## Pb1 Se8 Sn5 (space group C2/m)
DFT-LDA results
remark: doubtful: it includes the strain energy of another functional's geometry
energy of mixing from Sn3Se4 and Pb3Se4 in the R-3m structure: -2.551 meV/atom